Relaxed structures from a DFT study of an S vacancy near the interface of amorphous Al2O3 on monolayer MoS2

They can include metastable forms and reference structures, such as a clean host or a free molecule. Learned potentials proposed many of the starting structures, and made any amorphous part.

A periodic cell (Al60H8Mo16O94S31, charge -2), relaxed in r2SCAN+rVV10:
209
Lattice="12.6898 0 0 0 10.9897 0 0 0 19.6064" pbc="T T T"
S 3.732 7.249 1.432
S 3.726 1.738 1.51
S 2.107 4.488 1.513
S 5.328 4.497 1.513
S 0.57 7.239 1.53
S 2.12 10.014 1.491
S 5.358 10.027 1.472
S 0.511 1.771 1.636
S 6.912 1.776 1.559
S 10.064 1.769 1.588
S 8.477 4.516 1.591
S 11.652 4.516 1.579
S 6.856 7.228 1.568
S 10.045 7.256 1.582
S 8.487 10.001 1.566
S 11.612 9.994 1.589
Mo 3.752 9.088 2.925
Mo 2.264 6.283 3.03
Mo 2.148 0.828 3.084
Mo 5.31 0.834 3.075
Mo 8.474 0.84 3.128
Mo 11.64 0.829 3.149
Mo 0.559 3.615 3.143
Mo 3.724 3.571 3.06
Mo 6.879 3.595 3.129
Mo 10.07 3.606 3.145
Mo 5.159 6.271 3.061
Mo 8.454 6.337 3.133
Mo 11.668 6.35 3.108
Mo 0.566 9.081 3.08
Mo 6.872 9.098 3.089
Mo 10.054 9.083 3.147
S 3.728 1.74 4.619
S 0.686 7.233 4.612
S 6.749 7.24 4.635
S 2.219 9.901 4.572
S 5.245 9.936 4.609
S 0.572 1.746 4.682
S 6.867 1.747 4.678
S 10.064 1.763 4.686
S 5.223 4.519 4.674
S 8.46 4.515 4.699
S 2.226 4.551 4.662
S 11.671 4.555 4.672
S 10.064 7.252 4.69
S 8.445 9.989 4.684
S 11.682 9.971 4.682
H 2.044 10.707 6.548
H 8.302 6.996 6.756
H 8.814 1.552 6.925
H 3.156 2.296 7.292
O 11.34 3.479 7.312
O 2.201 2.625 7.372
O 2.204 10.918 7.487
O 11.629 6.518 7.73
O 8.496 6.893 7.703
O 10.51 9.118 7.72
O 12.256 0.634 7.824
O 9.297 1.525 7.757
O 4.694 2.054 7.801
O 0.7 8.874 7.888
Al 11.052 1.962 8.013
O 6.661 4.556 8.021
O 3.887 4.822 8.048
O 1.057 5.32 8.056
Al 1.238 1.333 8.24
Al 11.994 4.809 8.155
Al 10.209 7.502 8.183
Al 11.958 9.866 8.228
Al 0.712 7.112 8.28
O 2.705 7.576 8.306
Al 5.262 3.616 8.383
Al 2.257 4.098 8.384
Al 2.449 9.371 8.447
O 4.538 9.914 8.409
Al 7.115 6.083 8.596
O 5.613 7.152 8.565
Al 5.159 0.619 8.676
Al 3.959 6.439 8.733
O 6.818 1.087 9.147
O 0.452 2.746 9.25
Al 5.504 8.746 9.339
Al 8.564 1.423 9.405
O 2.253 1.105 9.693
O 10.644 1.925 9.772
O 11.558 4.72 9.888
O 10.087 7.157 9.894
O 0.2 7.274 10.006
O 12.002 9.931 10.036
O 2.677 3.812 10.077
O 5.272 3.43 10.196
O 6.853 9.344 10.245
O 2.115 9.647 10.228
O 9.289 10.98 10.174
O 7.565 6.19 10.315
O 4.816 0.572 10.485
O 3.719 6.176 10.498
Al 1.672 2.503 10.617
O 7.997 2.568 10.655
Al 11.79 3.058 10.652
Al 11.509 6.303 10.733
Al 11.044 0.258 10.78
Al 3.091 0.15 10.923
Al 6.187 1.934 10.852
O 4.61 8.593 10.85
Al 0.532 8.813 10.896
Al 4.011 4.474 11.097
Al 8.18 10.067 11.12
Al 8.925 7.105 11.31
O 12.459 1.185 11.385
Al 3.398 7.573 11.599
Al 5.585 9.948 11.736
O 0.548 3.31 11.818
Al 6.818 5.598 11.792
O 9.147 8.795 11.84
O 7.011 0.171 12.004
O 10.568 3.435 12.044
O 2.543 1.675 12.107
Al 8.828 3.115 12.074
O 10.208 6.151 12.088
O 1.737 7.924 12.116
O 5.29 4.982 12.326
O 12.549 5.707 12.27
O 12.037 8.43 12.342
O 3.865 10.353 12.391
O 10.544 10.807 12.513
O 5.82 2.286 12.626
O 2.881 4.367 12.605
O 7.686 4.303 12.677
O 7.732 6.782 12.742
Al 0.672 1.613 12.86
Al 10.523 9.1 13.04
Al 1.013 4.457 13.099
Al 10.942 4.876 13.078
Al 0.454 7.171 13.139
O 8.773 1.795 13.211
O 6.18 9.017 13.168
O 4.005 7.149 13.253
Al 7.039 1.244 13.621
Al 3.181 2.71 13.624
O 1.336 0.043 13.68
Al 10.282 1.058 13.707
Al 6.027 3.814 13.733
Al 3.079 10.804 13.835
Al 3.447 5.586 13.967
O 11.963 1.561 14.092
O 1.451 2.862 14.134
Al 8.109 5.697 14.092
O 1.589 5.876 14.132
Al 4.896 8.377 14.159
O 12.179 4.351 14.323
O 9.626 4.747 14.302
O 4.273 3.897 14.535
O 9.442 8.623 14.473
O 3.704 1.262 14.615
O 12.123 7.155 14.683
O 6.833 2.603 14.825
O 6.551 5.247 14.786
Al 7.477 9.139 14.759
O 6.931 10.894 14.803
O 3.639 9.488 14.895
O 11.664 9.763 14.913
Al 0.236 10.947 15.049
O 9.748 0.449 15.224
Al 12.566 2.823 15.395
O 6.016 8.259 15.497
Al 0.03 5.637 15.681
O 3.746 6.011 15.699
O 8.451 6.536 15.714
Al 10.087 7.139 15.787
Al 9.869 4.344 16.044
Al 12.533 8.375 16
Al 10.031 9.815 16.031
O 1.164 9.591 16.062
O 0.504 1.272 16.235
O 10.78 2.824 16.25
Al 4.071 1.401 16.366
Al 4.251 4.418 16.428
O 10.978 5.675 16.392
O 8.246 9.618 16.423
O 0.641 4.11 16.512
Al 2.872 9.526 16.485
Al 6.962 2.741 16.594
Al 7.036 5.482 16.571
Al 7.054 0.008 16.656
Al 9.825 1.4 16.703
O 0.971 6.967 16.655
O 3.286 2.917 16.767
O 8.288 4.114 16.773
O 10.888 8.351 16.773
O 5.715 1.293 16.865
O 5.835 4.08 17.02
Al 2.687 6.643 16.998
O 8.13 1.437 17.149
O 2.992 0.18 17.168
Al 5.565 8.078 17.194
O 3.635 8.158 17.307
O 10.56 10.986 17.479
Al 1.952 3.737 17.6
O 6.287 6.63 17.649
Al 1.354 0.769 17.676
O 5.952 9.772 17.705
O 2.935 5.144 17.868
H 11.33 10.822 18.061
H 5.604 10.127 18.537
O 0.338 10.675 18.528
O 1.491 2.327 18.57
H 0.564 10.251 19.36
H 1.044 2.304 19.453

A periodic cell (Al60H8Mo16O94S31, charge -1, net moment 1 μB), relaxed in r2SCAN+rVV10:
209
Lattice="12.6898 0 0 0 10.9897 0 0 0 19.6064" pbc="T T T"
S 3.646 7.201 1.447
S 3.655 1.712 1.537
S 2.035 4.435 1.516
S 5.24 4.483 1.526
S 0.459 7.208 1.492
S 6.805 7.192 1.534
S 2.078 9.949 1.519
S 5.259 9.978 1.488
S 0.45 1.718 1.625
S 6.825 1.736 1.558
S 9.99 1.722 1.577
S 8.399 4.469 1.572
S 11.577 4.46 1.56
S 9.969 7.215 1.561
S 8.413 9.966 1.556
S 11.546 9.956 1.577
Mo 2.094 6.272 2.99
Mo 3.72 9.002 2.992
Mo 2.081 0.788 3.096
Mo 5.237 0.795 3.093
Mo 8.395 0.804 3.121
Mo 11.571 0.788 3.14
Mo 0.481 3.564 3.136
Mo 3.646 3.562 3.08
Mo 6.806 3.566 3.121
Mo 9.992 3.562 3.128
Mo 5.162 6.331 3.051
Mo 8.385 6.296 3.119
Mo 11.584 6.303 3.088
Mo 0.481 9.018 3.075
Mo 6.809 9.04 3.083
Mo 9.982 9.043 3.129
S 3.656 1.716 4.634
S 2.116 4.538 4.643
S 5.172 4.536 4.645
S 0.567 7.191 4.61
S 6.722 7.224 4.648
S 2.133 9.853 4.572
S 5.211 9.897 4.636
S 0.498 1.705 4.682
S 6.796 1.72 4.676
S 9.985 1.723 4.676
S 8.392 4.472 4.688
S 11.587 4.506 4.657
S 9.993 7.21 4.67
S 11.604 9.931 4.671
S 8.382 9.952 4.672
H 2.027 10.666 6.54
H 8.318 6.988 6.753
H 8.995 1.839 7.008
H 3.188 2.327 7.29
O 11.353 3.508 7.331
O 2.222 2.636 7.353
O 2.266 10.91 7.45
O 11.639 6.583 7.687
O 8.502 6.897 7.701
O 10.526 9.153 7.661
O 12.324 0.643 7.823
O 9.414 1.607 7.843
O 4.702 2.04 7.778
O 0.738 8.896 7.853
O 6.635 4.556 8.01
O 1.058 5.34 8.049
Al 11.195 2.011 8.13
O 3.846 4.791 8.096
Al 11.988 4.889 8.102
Al 1.315 1.314 8.214
Al 10.214 7.551 8.171
Al 11.982 9.873 8.203
Al 0.754 7.142 8.276
O 2.719 7.572 8.297
Al 5.238 3.607 8.389
Al 2.501 9.375 8.445
O 4.539 9.89 8.425
Al 2.192 4.062 8.455
Al 7.115 6.077 8.593
O 5.607 7.136 8.576
Al 5.144 0.608 8.677
Al 3.949 6.418 8.751
O 6.814 1.068 9.119
O 0.484 2.767 9.215
Al 8.532 1.396 9.389
Al 5.521 8.729 9.36
O 2.338 1.102 9.657
O 11.562 4.83 9.841
O 10.836 1.929 9.898
O 10.096 7.223 9.883
O 0.235 7.309 9.992
O 12.008 9.903 9.995
O 2.624 3.768 10.144
O 9.348 0.033 10.163
O 5.25 3.395 10.19
O 6.886 9.343 10.238
O 2.154 9.647 10.222
O 7.593 6.194 10.3
O 4.846 0.546 10.494
O 3.697 6.166 10.513
Al 1.616 2.396 10.639
O 8.009 2.57 10.626
Al 11.784 3.26 10.64
Al 11.524 6.401 10.734
Al 11.194 0.286 10.795
Al 6.19 1.925 10.849
Al 3.115 0.142 10.937
O 4.647 8.568 10.883
Al 0.568 8.849 10.89
Al 3.99 4.455 11.1
Al 8.226 10.095 11.09
Al 8.932 7.147 11.304
O 0.116 0.939 11.377
Al 3.416 7.56 11.627
Al 5.622 9.949 11.741
O 0.491 3.253 11.827
Al 6.833 5.61 11.772
O 9.169 8.832 11.845
O 7.049 0.176 11.992
Al 8.839 3.124 12.048
O 10.56 3.522 12.009
O 2.602 1.674 12.128
O 10.232 6.22 12.086
O 1.756 7.937 12.13
O 12.565 5.708 12.242
O 5.312 4.971 12.285
O 12.049 8.427 12.311
O 3.899 10.348 12.413
O 10.625 10.84 12.492
O 5.86 2.283 12.618
O 2.87 4.387 12.63
O 7.705 4.315 12.666
O 7.737 6.797 12.727
Al 0.738 1.552 12.897
Al 10.554 9.127 13.031
Al 1 4.439 13.085
Al 10.946 4.932 13.075
Al 0.457 7.176 13.126
O 8.814 1.809 13.193
O 6.206 9.023 13.179
O 4.009 7.137 13.307
Al 7.078 1.249 13.613
Al 3.203 2.71 13.61
Al 10.314 1.061 13.704
Al 6.078 3.821 13.687
O 1.405 0.041 13.765
Al 3.142 10.824 13.867
Al 3.389 5.599 14.006
O 11.994 1.561 14.075
O 1.474 2.861 14.129
Al 8.114 5.729 14.089
O 1.556 5.885 14.135
Al 4.914 8.395 14.165
O 12.181 4.351 14.3
O 9.639 4.793 14.296
O 4.329 3.89 14.485
O 9.457 8.654 14.461
O 3.74 1.295 14.648
O 12.09 7.154 14.661
O 6.875 2.62 14.814
O 6.56 5.257 14.79
Al 7.494 9.143 14.754
O 6.948 10.906 14.798
O 3.671 9.503 14.927
O 11.697 9.758 14.894
Al 0.265 10.939 15.087
O 9.77 0.442 15.21
Al 12.592 2.83 15.381
O 6.032 8.247 15.497
Al 0.056 5.642 15.661
O 8.469 6.57 15.703
O 3.653 5.891 15.793
Al 10.132 7.132 15.752
Al 9.91 4.347 16.026
Al 12.543 8.375 15.991
Al 10.035 9.806 16.02
O 1.164 9.608 16.13
O 0.506 1.286 16.248
O 10.804 2.82 16.225
Al 4.4 4.346 16.265
Al 4.083 1.435 16.403
O 11.008 5.673 16.39
O 8.251 9.626 16.425
O 0.676 4.114 16.476
Al 2.883 9.532 16.506
Al 7.069 0.021 16.645
Al 7.021 2.754 16.582
Al 7.094 5.51 16.578
O 0.965 6.995 16.619
Al 9.855 1.397 16.685
O 3.346 3.004 16.804
O 8.336 4.132 16.768
O 10.897 8.352 16.761
O 5.739 1.32 16.872
O 5.904 4.091 17.033
O 8.163 1.442 17.14
Al 2.646 6.626 17.101
O 3.005 0.204 17.19
Al 5.575 8.079 17.191
O 3.644 8.146 17.312
O 10.582 10.983 17.467
Al 1.97 3.816 17.62
Al 1.361 0.796 17.686
O 6.326 6.647 17.661
O 5.95 9.788 17.687
H 11.344 10.823 18.059
O 2.676 5.275 18.161
H 5.516 10.188 18.451
O 1.526 2.363 18.561
O 0.339 10.752 18.592
H 0.615 10.225 19.345
H 1.048 2.356 19.418

A periodic cell (Al60H8Mo16O94S31, charge +3, net moment 1 μB), relaxed in r2SCAN+rVV10:
209
Lattice="12.6898 0 0 0 10.9897 0 0 0 19.6064" pbc="T T T"
S 5.353 4.238 1.53
S 0.59 6.948 1.524
S 6.918 6.945 1.53
S 3.762 6.962 1.466
S 2.198 9.72 1.533
S 5.316 9.72 1.529
S 3.751 1.486 1.567
S 6.919 1.485 1.583
S 10.096 1.476 1.597
S 2.152 4.246 1.561
S 8.511 4.219 1.591
S 11.69 4.219 1.592
S 10.089 6.969 1.583
S 8.507 9.722 1.57
S 11.663 9.72 1.585
S 0.566 1.488 1.657
Mo 5.295 6.075 3.05
Mo 3.76 8.735 3.045
Mo 2.184 0.55 3.13
Mo 5.326 0.558 3.12
Mo 8.496 0.556 3.138
Mo 3.754 3.343 3.105
Mo 6.908 3.321 3.138
Mo 2.222 6.094 3.053
Mo 8.493 6.054 3.132
Mo 11.692 6.064 3.126
Mo 0.599 8.783 3.083
Mo 6.894 8.787 3.088
Mo 10.088 8.803 3.135
Mo 11.676 0.546 3.157
Mo 0.595 3.335 3.175
Mo 10.097 3.315 3.152
S 0.669 6.981 4.634
S 6.831 6.976 4.642
S 2.213 9.613 4.61
S 5.295 9.65 4.633
S 0.599 1.467 4.689
S 3.758 1.493 4.662
S 6.9 1.476 4.685
S 10.088 1.466 4.691
S 8.494 4.232 4.695
S 2.231 4.328 4.652
S 5.295 4.303 4.651
S 11.687 4.252 4.668
S 10.094 6.978 4.673
S 8.475 9.7 4.676
S 11.704 9.685 4.68
H 1.827 10.679 6.585
H 8.29 7.114 6.777
H 9.034 2.315 7.16
H 3.207 2.416 7.3
O 2.22 2.73 7.314
O 11.335 3.617 7.3
O 2.238 0.002 7.4
O 11.619 6.695 7.65
O 4.663 2.143 7.723
O 8.498 7.003 7.715
O 10.527 9.268 7.712
O 12.313 0.734 7.787
O 0.733 9.001 7.835
O 9.422 1.791 7.869
O 6.639 4.652 7.976
O 3.854 4.902 8.034
O 1.041 5.439 7.985
Al 11.971 5.008 8.082
Al 1.307 1.409 8.178
Al 11.245 2.134 8.183
Al 10.203 7.651 8.199
Al 12.001 9.986 8.213
Al 0.762 7.244 8.263
O 2.704 7.664 8.285
Al 5.238 3.702 8.361
Al 2.213 4.191 8.376
O 4.487 9.979 8.421
Al 2.519 9.475 8.454
Al 7.107 6.168 8.608
O 5.602 7.236 8.56
Al 5.1 0.71 8.653
Al 3.95 6.517 8.736
O 6.768 1.16 9.053
O 0.413 2.819 9.17
Al 8.46 1.48 9.358
Al 5.493 8.821 9.363
O 2.309 1.191 9.625
O 11.533 4.936 9.811
O 10.832 1.994 9.947
O 10.083 7.322 9.9
O 0.209 7.404 9.962
O 12.035 10.054 10.04
O 9.28 0.103 10.127
O 2.58 3.897 10.08
O 5.208 3.479 10.154
O 2.125 9.75 10.225
O 7.578 6.271 10.312
O 6.85 9.424 10.25
O 4.81 0.668 10.457
O 3.692 6.238 10.488
Al 1.624 2.522 10.571
O 7.956 2.623 10.629
Al 11.693 3.395 10.644
Al 11.505 6.503 10.747
Al 11.013 0.341 10.777
Al 6.133 2.011 10.845
Al 3.111 0.236 10.927
O 4.613 8.642 10.882
Al 0.589 8.892 10.913
Al 3.967 4.538 11.081
Al 8.187 10.162 11.11
Al 8.912 7.228 11.328
O 0.059 0.978 11.353
Al 3.417 7.599 11.634
O 0.413 3.197 11.789
Al 6.804 5.69 11.781
Al 5.601 9.992 11.767
O 9.154 8.916 11.861
O 7.007 0.233 12.008
O 10.497 3.625 11.999
O 2.545 1.733 12.081
Al 8.783 3.19 12.054
O 10.23 6.317 12.102
O 1.751 7.975 12.115
O 12.563 5.72 12.2
O 5.28 5.038 12.271
O 12.038 8.46 12.281
O 3.899 10.449 12.401
O 10.592 10.904 12.481
O 5.801 2.35 12.614
O 2.832 4.413 12.591
O 7.661 4.384 12.678
O 7.714 6.868 12.746
Al 0.775 1.59 12.926
Al 0.966 4.459 13.081
Al 10.9 5.011 13.089
Al 0.451 7.195 13.107
Al 10.562 9.18 13.065
O 8.782 1.87 13.195
O 6.169 9.06 13.202
O 3.983 7.165 13.314
Al 7.036 1.303 13.613
Al 3.206 2.755 13.579
O 1.387 0.063 13.745
Al 10.28 1.121 13.705
Al 6.048 3.886 13.679
Al 3.133 10.85 13.871
O 11.984 1.591 14.046
Al 3.351 5.633 14.012
O 1.46 2.901 14.099
Al 8.066 5.797 14.115
O 1.529 5.908 14.118
Al 4.885 8.407 14.191
O 12.147 4.384 14.275
O 9.599 4.875 14.307
O 4.293 3.948 14.466
O 9.425 8.699 14.481
O 3.705 1.34 14.636
O 12.074 7.183 14.626
O 6.827 2.672 14.813
O 6.51 5.315 14.81
Al 7.465 9.175 14.762
O 11.683 9.778 14.815
O 6.932 10.944 14.8
O 3.617 9.514 14.924
Al 0.217 0.003 15.064
O 9.76 0.478 15.209
Al 12.545 2.876 15.376
O 6.006 8.279 15.519
Al 0.026 5.688 15.648
O 8.417 6.634 15.735
O 3.602 5.914 15.821
Al 10.082 7.181 15.771
Al 12.515 8.41 15.941
Al 9.877 4.403 16.027
Al 10.001 9.849 16.017
O 0.467 1.331 16.231
O 10.77 2.87 16.198
Al 4.396 4.381 16.239
O 1.09 9.693 16.203
Al 4.046 1.488 16.393
O 10.981 5.729 16.387
O 8.218 9.684 16.441
O 0.642 4.157 16.453
Al 2.837 9.564 16.504
Al 6.993 2.812 16.583
Al 7.061 5.568 16.604
O 0.94 7.056 16.592
Al 7.029 0.078 16.651
Al 9.819 1.454 16.673
O 10.888 8.414 16.745
O 3.323 3.064 16.808
O 8.307 4.186 16.777
O 5.701 1.37 16.874
O 8.131 1.494 17.138
O 5.878 4.147 17.056
Al 2.601 6.659 17.121
O 2.982 0.243 17.18
Al 5.536 8.133 17.209
O 3.602 8.19 17.335
O 10.566 0.057 17.462
Al 1.93 3.864 17.601
Al 1.323 0.808 17.659
O 6.303 6.711 17.71
O 5.918 9.85 17.698
H 11.288 10.924 18.098
O 2.546 5.336 18.229
H 5.327 10.33 18.289
O 1.475 2.392 18.543
H 0.435 9.886 18.738
O 0.41 10.844 18.78
H 0.957 2.412 19.36

A periodic cell (Al60H8Mo16O94S31, charge +4), relaxed in r2SCAN+rVV10:
209
Lattice="12.6898 0 0 0 10.9897 0 0 0 19.6064" pbc="T T T"
S 5.397 4.149 1.531
S 0.625 6.857 1.528
S 3.803 6.875 1.474
S 6.962 6.855 1.529
S 2.233 9.636 1.53
S 5.358 9.636 1.524
S 3.79 1.401 1.565
S 6.962 1.397 1.584
S 10.138 1.387 1.601
S 8.554 4.128 1.596
S 11.729 4.129 1.597
S 2.192 4.162 1.563
S 10.13 6.877 1.586
S 8.548 9.633 1.571
S 11.704 9.632 1.587
S 0.606 1.401 1.66
Mo 3.8 8.658 3.041
Mo 2.222 0.464 3.131
Mo 5.367 0.473 3.119
Mo 8.537 0.467 3.14
Mo 6.949 3.232 3.14
Mo 3.795 3.258 3.105
Mo 2.256 6.006 3.055
Mo 5.341 5.984 3.051
Mo 8.535 5.964 3.135
Mo 11.73 5.973 3.134
Mo 0.638 8.694 3.084
Mo 6.932 8.699 3.085
Mo 10.127 8.712 3.136
Mo 11.716 0.457 3.16
Mo 0.636 3.246 3.18
Mo 10.138 3.223 3.159
S 2.272 4.244 4.65
S 0.707 6.892 4.637
S 6.873 6.888 4.641
S 2.255 9.527 4.608
S 5.333 9.567 4.629
S 0.64 1.378 4.689
S 3.799 1.408 4.66
S 6.94 1.387 4.686
S 10.127 1.372 4.696
S 8.533 4.142 4.698
S 5.337 4.215 4.651
S 11.726 4.157 4.67
S 10.13 6.889 4.675
S 8.512 9.609 4.675
S 11.743 9.593 4.681
H 1.847 10.641 6.555
H 8.282 7.083 6.768
H 3.244 2.41 7.244
H 9.119 2.433 7.201
O 2.264 2.708 7.258
O 11.326 3.665 7.281
O 2.271 10.969 7.358
O 4.701 2.115 7.733
O 11.62 6.718 7.653
O 8.487 6.995 7.71
O 10.519 9.276 7.683
O 12.332 0.742 7.772
O 0.739 9.006 7.818
O 9.473 1.85 7.882
O 6.622 4.639 8
O 1.04 5.444 8.019
Al 1.347 1.391 8.113
O 3.81 4.858 8.071
Al 11.969 5.035 8.094
Al 11.325 2.19 8.204
Al 10.191 7.657 8.184
Al 12.003 9.995 8.189
Al 0.769 7.255 8.27
O 2.702 7.663 8.284
Al 5.213 3.692 8.367
Al 2.14 4.117 8.408
Al 2.536 9.472 8.435
O 4.506 9.968 8.419
Al 7.094 6.164 8.608
O 5.578 7.208 8.572
Al 5.141 0.687 8.664
Al 3.916 6.485 8.739
O 0.478 2.844 9.04
O 6.8 1.159 9.097
Al 8.503 1.532 9.36
Al 5.492 8.799 9.363
O 2.306 1.167 9.603
O 11.511 4.971 9.822
O 10.064 7.358 9.89
O 10.891 2.068 9.963
O 0.201 7.431 9.965
O 12.024 10.045 9.992
O 9.333 0.169 10.133
O 2.565 3.792 10.11
O 5.183 3.457 10.164
O 6.846 9.44 10.244
O 2.135 9.763 10.209
O 7.568 6.296 10.311
O 4.819 0.649 10.467
O 3.634 6.221 10.492
Al 1.491 2.434 10.579
O 7.963 2.674 10.63
Al 11.624 3.48 10.737
Al 11.138 0.404 10.79
Al 11.486 6.552 10.755
Al 3.107 0.26 10.943
Al 6.16 1.996 10.853
O 4.61 8.634 10.887
Al 0.568 8.935 10.903
Al 3.921 4.519 11.087
Al 8.202 10.218 11.065
O 0.143 1.026 11.327
Al 8.884 7.279 11.311
Al 3.392 7.602 11.631
Al 5.592 10.026 11.737
O 0.405 3.33 11.765
Al 6.783 5.723 11.774
O 9.136 8.962 11.844
O 7.007 0.269 11.986
O 2.542 1.746 12.093
Al 8.754 3.235 12.073
O 10.453 3.691 12.059
O 10.187 6.372 12.104
O 1.735 8.017 12.113
O 5.269 5.038 12.242
O 12.512 5.79 12.219
O 12.019 8.506 12.279
O 3.891 10.453 12.408
O 10.614 10.95 12.475
O 5.826 2.375 12.614
O 2.814 4.455 12.606
O 7.649 4.441 12.698
O 7.668 6.925 12.741
Al 0.737 1.6 12.908
Al 10.539 9.227 13.045
Al 0.94 4.507 13.07
Al 10.879 5.095 13.121
Al 0.429 7.251 13.118
O 8.764 1.905 13.203
O 6.16 9.099 13.197
O 3.979 7.183 13.311
Al 7.035 1.327 13.606
Al 3.161 2.784 13.582
Al 10.269 1.152 13.702
Al 6.025 3.915 13.677
O 1.365 0.09 13.765
Al 3.108 10.886 13.865
O 11.961 1.63 14.05
Al 3.318 5.667 14.02
O 1.421 2.934 14.089
Al 8.036 5.854 14.118
O 1.504 5.96 14.113
Al 4.855 8.449 14.183
O 12.123 4.434 14.287
O 9.58 4.966 14.336
O 4.279 3.97 14.466
O 9.396 8.752 14.465
O 3.686 1.373 14.634
O 12.035 7.219 14.636
O 6.819 2.699 14.821
O 6.486 5.349 14.807
Al 7.469 9.179 14.764
O 11.655 9.819 14.837
O 6.926 10.953 14.791
O 3.595 9.549 14.924
Al 0.199 0.037 15.077
O 9.725 0.515 15.204
Al 12.535 2.911 15.368
O 5.982 8.313 15.51
Al -0.001 5.72 15.659
O 8.371 6.713 15.733
O 3.575 5.94 15.826
Al 10.063 7.203 15.777
Al 9.866 4.433 16.041
Al 12.487 8.443 15.955
Al 10.003 9.887 16.002
O 0.449 1.368 16.239
O 10.747 2.901 16.197
Al 4.367 4.407 16.24
O 1.064 9.722 16.216
Al 4.016 1.519 16.39
O 10.957 5.762 16.416
O 8.2 9.73 16.438
O 0.625 4.19 16.456
Al 2.81 9.598 16.503
Al 6.978 2.853 16.598
Al 7.038 5.61 16.598
O 0.913 7.087 16.597
Al 7 0.117 16.656
Al 9.798 1.486 16.671
O 10.853 8.444 16.749
O 3.299 3.094 16.816
O 8.284 4.233 16.773
O 5.68 1.411 16.857
O 8.108 1.529 17.142
O 5.857 4.192 17.055
Al 2.572 6.688 17.126
O 2.96 0.274 17.184
Al 5.494 8.175 17.198
O 3.578 8.221 17.332
O 10.552 0.089 17.451
Al 1.905 3.894 17.61
Al 1.299 0.838 17.667
O 6.281 6.758 17.706
O 5.891 9.89 17.688
H 11.265 10.955 18.096
O 2.524 5.367 18.237
H 5.302 10.366 18.285
O 1.449 2.422 18.554
H 0.409 9.905 18.722
O 0.392 10.862 18.785
H 0.906 2.455 19.354
